[rev-vdW-DF2] CH3CH2I adsorbed on Ir(111) precovered with 1.9 hfac per nm², 1.61 nm² cell, hfac: hexafluoroacetylacetonate: shortest adsorbate-to-substrate I–Ir bond distance = 2.66 angstrom, C–H bond distance in the adsorbate = 1.10 angstrom, C-C bond length of the adsorbed species = 1.50 angstrom, C–I bond distance in the adsorbate = 2.22 angstrom
[rev-vdW-DF2] AlI3* on Al/Ir-terminated IrAl(110) precovered with 7.8 Cl*/nm², 1.02 nm² surface supercell (remark: the layer rearranges into a higher form than its reference, and a lower one may exist): shortest adsorbate-to-substrate I–Ir bond distance = 2.76 angstrom, largest Al-I bond length inside the adsorbate = 2.63 angstrom